Simulation summary

- an isolated pair of neutral Ni and I atoms, lowest electronic state found, relative to the separate atoms: scalar-relativistic CCSD(T) (remark: not checked against measurements) V(r = 1.4 Å) 23.48 eV, V(r = 1.5 Å) 13.97 eV, V(r = 1.6 Å) 7.754 eV, V(r = 1.8 Å) 1.018 eV, V(r = 2 Å) -1.814 eV, V(r = 2.2 Å) -2.775 eV
- gas-phase silylation reaction ZnCl2 + SiH4 → Zn(SiH3)Cl + HCl: CCSD(T)//ωB97X-D3(BJ) (remark: not checked against measurements) reaction enthalpy ΔHr (298 K) 89.8 kJ/mol
- TiN(111) capped by 1 ML O in the next-layer N positions, with one in three O bearing H, reaction O-H* + SiMe2(NMe2)2 → O-SiMe2(NMe2)* + HNMe2 (SiMe2(NMe2)2 = bis(dimethylamino)dimethylsilane), slab cell with a surface area of 0.93 nm²: rev-vdW-DF2//r2SCAN+rVV10 (remark: not checked against measurements) overall energy change of reaction from isolated reactants to isolated products -0.93 eV
- structurally rearranged model of a-Si3N4 with F and NH species, recoil ejection of H from the surface, hydrogen at the very top of the slab, attached through 1 H–N bond, recoiling perpendicularly outward, 0 K, 1.16 nm² cell: r2SCAN meta-GGA (remark: a learned potential made the glass) d(H–N) for the bond to the surface before the kick 1.01 Å, q_Bader of the kicked H (before the kick) 0.48 e, average net atomic charge (Bader) per N atom bonded to it before the recoil is applied -1.98 e
- Si0.5Ge0.5(100)-(2×1) with one H per dimer atom, etch step (*Si)2(*SiH)GeH + Cl2(g) → (*Si)(*SiH)GeHCl + *SiCl (Cl2 breaking the Ge-Si back bond), initial Ge site coordination: 1 H at 1.54 Å + 3 Si at 2.40/2.41/2.44 Å, A_cell = 1.22 nm²: r2SCAN+rVV10 (remark: not checked against measurements; one random arrangement of the alloy) energy of adsorption before the reaction step (negative if bound) -0.30 eV, reaction energy from the separated reactants to the product, at the best site found -1.98 eV
- anatase titanium dioxide (space group I41/amd, tetragonal), H interstitial adjacent to Al substituting for Ti, charge 0, atom: O with 2 Ti at 1.90 to 1.91 Å and 1 Al at 1.91 Å, 1.9 Å from the defect: HSE06 ΔSCF on r2SCAN geometries (remark: such values missed their lab check) O 1s core-electron binding energy shift (ΔCEBE) relative to the pristine lattice -0.10 eV
- zinc-blende InP (space group F-43m), Mo on In's site, charge +1, 2 unpaired electrons, no free-carrier scattering: r2SCAN + T-matrix and Boltzmann transport (remark: this method missed its lab check on dopants that give free carriers; the defect's scattering is probably a little low; leaves out scattering by the defect's spin or reorientation) κL at room temperature with 1 × 10¹⁷ defects/cm³ 64.1 W/(m K), κL at room temperature with 1 × 10¹⁸ defects/cm³ 63.5 W/(m K), phonon thermal conductivity at room temperature and a defect density of 1 × 10¹⁹ cm⁻³ 57.9 W/(m K), κL at room temperature with 1 × 10²⁰ defects/cm³ 36.4 W/(m K), kL (300 K, defect conc. 1e21 cm⁻³) 16.6 W/(m K)
- clean molybdenum (110) surface, reaction Mo(cht)(CO)3 → Mo(cht)(CO)2* + CO* (Mo(cht)(CO)3 = tricarbonyl(cycloheptatriene)molybdenum) at a full inhibitor layer of butylphosphonic acid (bound by BuPO3H2 → PC4H10O3* + ½ H2; 5.9 per nm²), slab cell with a surface area of 1.54 nm²: r2SCAN+rVV10 (remark: not checked against measurements; a structure isn't fully relaxed; a surface atom is drawn up, over an unknown barrier; from a constrained structure, not a true saddle) ΔETS (vs. separated reactants) 5.69 eV, activation barrier from the adsorbed state 6.18 eV, ETS(inhibited) − ETS(uninhibited), each at its best site 11.29 eV
- the reaction AlCpCl* → Al(Cp)* + Cl* on Al-terminated Al3Ta(110): harmonic transition-state theory on RPBE//rev-vdW-DF2 log10(k1/s⁻¹), forward step, T = 200 °C 8.8, log10(k1/s⁻¹), forward step, T = 300 °C 9.4, log10(k1/s⁻¹), forward step, T = 400 °C 9.9, log10 of the backward rate constant in site⁻¹ s⁻¹ at 300 °C and unit coverages 12.1
- (223)[1-10] symmetric tilt CSL boundary (Σ = 17) in diamond-lattice Si: DFT (PBEsol) (remark: not checked against measurements; a lower structure may exist; may depend on the cell's size) grain boundary formation energy 0.415 J m⁻²
- reaction Rh(acac)3(g) + 3/2 CH3OH(g) → Rh(s) + 3 Hacac(g) + 3/2 HCHO(g), Hacac: acetylacetone (enol), acac: acetylacetonate: optB88-vdW//rev-vdW-DF2 (remark: this method missed its lab check, putting depositions too far uphill) reaction energy (electronic) 1.21 eV, ΔrG at 200 °C, pi = 1 bar for every gas -0.79 eV, ΔrG at 300 °C, pi = 1 bar for every gas -1.15 eV, ΔrG at 400 °C, pi = 1 bar for every gas -1.50 eV
- amorphous 1:3:2 indium-gallium-zinc oxide, Zn atom (bonded to 4 O; 3.99 Å from the defect) at an O vacancy holding one H (charge +1; as H on metal; the missing O was bonded to 3 Ga; nearest metals Ga at 1.7 Å, Ga at 1.9 Å, Ga at 2.0 Å, Zn at 3.5 Å and Zn at 3.5 Å): HSE06 on r2SCAN geometries (remark: such values missed their lab check; a learned potential made the glass) ⁶⁷Zn quadrupolar coupling constant C_Q -14.7 MHz
- gas-phase reaction SiCl3OC(CH3)(CHC(CH3)(O)) → CH3CCC(CH3)O + SiCl3OH: ωB97M-V//PBE0-D3(BJ) (remark: not checked against measurements) heat of reaction, ΔH, at 298 K 142.8 kJ/mol
- isolated system of one neutral chlorine atom and one neutral bismuth atom, lowest-lying state found, measured from the free-atom dissociation limit: scalar-relativistic Hartree-Fock (remark: not checked against measurements; lacks spin-orbit coupling, which matters here) V(r = 1.6 Å) 16.18 eV, V(r = 1.8 Å) 5.630 eV, V(r = 2 Å) 0.885 eV, V(r = 2.2 Å) -1.028 eV
- aminated m-HfO2(001) with 3.8 bridging NH2/nm² and 3.8 bridging OH/nm², surface Hf atom (bonded to 5 O and N; 1.3 Å below the surface's top heavy atom; one of 4 alike): HSE06 ΔSCF on r2SCAN+rVV10 geometries (remark: its lab check passed, but had no case like this; the surface is metastable, as it has a lower form; its calibration, in a metal, may not carry over; less sure for a transition metal in a compound) Hf 4f7/2 XPS binding energy on the vacuum scale with single-line experimental calibration 20.57 eV
- bare Ir(111), O atom (in CO; bonded to C; one of 2 alike) of reacted W(CO)6 (split into C4O4W (on Ir) and 2 × CO (on Ir)), coverage 0.98 per nm²: r2SCAN on r2SCAN+rVV10 geometries (remark: other products may be lower) ground-state Bader charge of O -1.11 e, final-state Bader charge of O, including the core-hole charge -0.70 e, core-hole-induced increase in the adsorbate's Bader electron count (overestimates CT) 1.00, range of initial-state O 1s core-level shifts among like atoms (max − min) 0.06 eV
- reaction TaCp(CO)4(g) + 2 SiHCl3(g) + 9/2 H2(g) → TaSi2(s) + 5/2 C2H4(g) + 4 CO(g) + 6 HCl(g): r2SCAN+rVV10//rev-vdW-DF2 (remark: this method missed its lab check, putting depositions too far uphill) reaction energy (electronic) 7.27 eV, ΔrG at 200 °C, pi = 1 bar for every gas 3.58 eV, ΔrG at 300 °C, pi = 1 bar for every gas 2.79 eV, ΔrG at 400 °C, pi = 1 bar for every gas 2.03 eV
- tungsten trioxide (space group P21/c, monoclinic), Sn substituting for W, atoms exchanged with reservoirs of the pure elements: r2SCAN with HSE06 band edges (remark: not checked against measurements) midgap formation energy 5.65 eV, energetically most favorable charge state, Fermi level halfway between VBM and CBM -2 e
- the aqueous cleavage of the Ga-O bond of Ga(OH)2(H2O)-OGa(OH)2(H2O) (a cluster model of Ga2O3) by HF2⁻, 3 further explicit waters, etchant at 1 mol/L, a path on which the metal first binds the new group: r2SCAN-D4/SMD//B3LYP-D4 (remark: this method missed its lab check; includes the metal's uptake of water; the metal may hold too few waters; forms with a further bridge, which can be much lower, were left out) Gibbs free energy of the reactant complex relative to the separated reactants at 25 °C -12.7 kJ/mol, G(first intermediate) − G(separated reactants) at 25 °C (intermediate with the bond intact and a new non-water group on the metal) -24.3 kJ/mol, G_rel of intermediate 2 after coordination of a new non-water ligand to the metal and before bond cleavage (25 °C, reference: separated reactants) -47.4 kJ/mol, relative free energy of the product complex (PC) at 25 °C, with the sum of the isolated reactants set to zero -29.1 kJ/mol
- OH-terminated α-cristobalite SiO2(101) bearing 4.9 single Si–OH groups per square nanometer, Mo atom (bonded to O and 4 Cl, and to O of the surface) of intact adsorbed MoOCl4, areal coverage of 0.61 per square nanometer: r2SCAN+rVV10 Mo-O bond distance 1.65 Å, distance from Mo to its nearest bonded Cl neighbour 2.29 Å, longest Mo–Cl bond 2.34 Å, Mo(adsorbate)-O(surface) bond distance 2.47 Å, vertical offset Δz from the highest non-H atom of the pre-adsorption surface 2.0 Å
- gaseous ZrCl3(NiPr2): PBE0-D3(BJ) closest Zr-Cl separation between the central atom and its ligands 2.345 Å, longest Zr-Cl bond length, centre to ligand 2.361 Å, R(Zr-N), central atom-ligand 1.967 Å, intrinsic atomic orbital (IAO) charge of the central Zr atom 1.27 e, Bader charge of the central Zr atom 2.35 e
- amorphous In-Zn oxide (In:Zn = 1:1), O atom (bonded to 2 In and 2 Zn; 3.80 Å from the defect) at an O vacancy holding one H (charge +1; as H on metal; the missing O was bonded to 2 In and 1 Zn; nearest metals Zn at 1.9 Å, In at 1.9 Å, In at 2.1 Å, Zn at 3.4 Å and Zn at 3.5 Å): r2SCAN meta-GGA (remark: not checked against measurements; a learned potential made the glass; without the cell's charged background, about 0.2 eV higher per unit of positive charge; with the core hole its sign may differ) initial-state chemical shift of the O 1s binding energy from its mean in the defect-free film 0.14 eV, initial-state contribution to the O 1s binding energy shift, referenced to the same atom with no defect present 0.00 eV
- clean copper (111) surface, tetrakis(tert-butoxo)hafnium adsorbed on a full inhibitor layer of butylphosphonic acid (bound by BuPO3H2 → PC4H10O3* + ½ H2; 5.4 per nm²), A = 1.48 nm², P = 10 Pa: transition-state theory on optB88-vdW//r2SCAN+rVV10 (remark: not checked against measurements; with estimated vibrations) log10 of the equilibrium fractional coverage by the intact molecule at 250 °C, ignoring reactions -9.1
- InAl7N8 (space group Cm, monoclinic), As interstitial, chemically ordered alloy: DD-RSH-CAM (remark: a lower state may be missing; this method missed its lab check on levels) ZPL of the conduction-band-to-defect transition (initial charge state +1) 2.62 eV, Franck–Condon relaxation energy on electron trapping by the +1 charge state 0.73 eV, mean phonon energy Eph for capture of an electron by the +1 charge state 82 meV, lower bound on the electron–phonon coupling strength (Huang–Rhys S) for electron capture at defect charge +1 8.9, classical electron capture barrier ΔEb (initial charge +1) 1.24 eV, peak emission energy Eem for electron capture at charge +1 (if radiative) 1.90 eV
- gas-phase dissociative electron attachment e⁻ + SnMe(CF3) → Sn(CF3)⁻ + CH3: B2GP-PLYP-D3(BJ)//ωB97X-D3(BJ) (remark: not checked against measurements) thermodynamic threshold energy at 0 K 0.73 eV
- TiSi2 (Strukturbericht C54), (113) twin boundary, P on Ti site, Γ = 1/0.72 atoms/nm², orthorhombic axes labelled so that a < b < c: r2SCAN meta-GGA (remark: not checked against measurements; the fracture surfaces are metastable) ΔW_sep per solute atom (Rice-Wang), solute at the most stable site of either fracture surface, negative for embrittlement -2.14 eV, solute-induced change in work of separation, with the solute at its most stable site on either fracture surface -0.48 J m⁻², surface segregation energy from a substitutional site in bulk TiSi2, solute at its most stable site on either fracture surface (negative if bound) -4.60 eV
- H2 adsorbed on Ru(0001): optB88-vdW//rev-vdW-DF2 (remark: the same calculation in rev-vdW-DF2 missed its lab check) surface binding energy of the adsorbate, Eb (negative if bound) -0.44 eV
- hydroxylated (0001) surface of α-Al2O3 with a bridging OH density of 15.3 nm⁻², Al atom (in AlClHO; bonded to O and Cl, and to 3 O of the surface) of the adsorbed product of the step O-AlCl2* + H2O → O-AlCl(OH)* + HCl (earlier: AlCl3 monomer binds at O-H and loses Cl as HCl), areal coverage of 0.73 per square nanometer: r2SCAN ΔSCF on r2SCAN+rVV10 geometries (remark: not checked against measurements; the product may have lower forms) Al 2p3/2 CLS relative to Al coordinated to 3 Cl in an isolated AlCl3 molecule -4.42 eV, initial-state contribution to the aluminum 2p3/2 chemical shift from aluminum with 3 bonded chlorine neighbours in AlCl3 vapour -3.63 eV, Al 2p3/2 BE shift due to final-state effects, referenced to Al with 3 bonded Cl neighbors in AlCl3 vapor -0.79 eV
- IGZO (space group P2/m, monoclinic), P substituting for O, with an ordered cation distribution, O site with local environment 2 Ga + 2 Zn, mean neighbour distance 2.03 Å, net spin moment 1 μB when the charge is 0 and 0 μB when it is -1, in a metastable geometry when it is -1: DD-r2SCAN (remark: one charge is never the lowest (negative U); such barriers missed their lab check, and real ones can be far lower) classical activation energy for electron capture at charge 0, from the CC diagram 0.00 eV, activation barrier for capture of an electron at charge 0, Marcus model 0.00 eV, classical h⁺ capture barrier (CCD curve crossing, q_initial = -1) 1.69 eV, non-radiative hole-capture barrier by Marcus theory, starting from charge state -1 1.02 eV
- ruthenium aluminide (space group Pm-3m, cubic), B substituting for Ru in an off-center position: DFT (PBEsol) (remark: not checked against measurements) formation energy above that of the most favorable B site, at the Ru-rich extreme where the formation energy of a native defect falls to zero 2.61 eV, formation energy above that of the most favorable B site, at the Al-rich extreme where the formation energy of a native defect falls to zero 0.89 eV, formation energy above that of the most favorable B site, for chemical potentials at the middle of their allowed range 1.48 eV
- (0001) face of SiC (4H polytype) in which every outermost silicon atom carries one hydrogen atom, Ru atom (in H3O4Ru; bonded to 4 O, and to 2 Si and C of the surface) of reacted RuO4 (split into ORu (on C and Si) and 3 × OH (with H from the slab, on Si)), areal coverage of 1.02 per square nanometer: r2SCAN ΔSCF on r2SCAN+rVV10 geometries (remark: not checked against measurements; other products may be lower; less sure for a transition metal in a compound) Ru 3d5/2 CLS relative to Ru coordinated to 4 O in an isolated RuO4 molecule -9.75 eV, initial-state contribution to the ruthenium 3d5/2 chemical shift from ruthenium with 4 bonded oxygen neighbours in RuO4 vapour -7.21 eV, Ru 3d5/2 BE shift due to final-state effects, referenced to Ru with 4 bonded O neighbors in RuO4 vapor -2.54 eV
- CH3C(CH)CH3(a) → CH3C(C)CH3(a) + H(a) on CoAl(110)-Al/Co: harmonic transition-state theory on rev-vdW-DF2 (remark: this method missed its lab check on barriers) log10 of the backward rate constant in site⁻¹ s⁻¹ at 300 °C and unit coverages 5.4